RPBE on rescaled r2SCAN geometries gives cleavage through a sheet of Os on Al sites in the (111) plane of Al (Fm-3m) (3.63 Os per nm² or 1 per 4 primitive cells of the plane, neutral cell, cut between atomic planes 2.30 Å apart) (remark: not checked against measurements) a W_sep(with Os) − W_sep(pure) per Os atom for rigid cleavage of 0.80 eV, a rigid-block cohesive strength estimated at the separation of maximum traction in r2SCAN of 14.5 GPa and an estimated change in peak cohesive stress (σ_max − σ_max,pure)/σ_max,pure at the r2SCAN peak-traction opening of 33.7 %.